Simulation summary

When the hydrogen-nitrogen pair (H_i–N_O) in ferroelectric orthorhombic HfO2 (charge -1, spin 1/2, on the O site with 3 Hf at a mean 2.10 Å, about C1 symmetry, nucleus: O with 1 H at 2.00 Å and 4 Hf at 2.12 to 2.24 Å, 2.21 Å from the atom with the most spin) is calculated with PBEsol on HSE06 geometries (remark: this charge is never the stable one; the electron may be partly the host's own; the sign means little, as η is near 1), the oxygen-17 quadrupole coupling constant (QCC) is 1.00 MHz.

When La on Zr's site next to Sc on Hf's site in HfZrO4 in Pc (polar orthorhombic phase, Hf and Zr in alternate (001) planes, charge -1, spin 1/2, about C1 symmetry, nucleus: O with 1 Zr at 2.11 Å, 2 Hf at 2.13 to 2.25 Å and 1 La at 2.46 Å, 4.68 Å from the atom with the most spin) is calculated with r²SCAN on HSE06 geometries (remark: this charge is never the stable one), the oxygen-17 quadrupole coupling constant (QCC) is -1.51 MHz and the integrated spin magnetization in the atom's Voronoi volume is 0.020 electrons.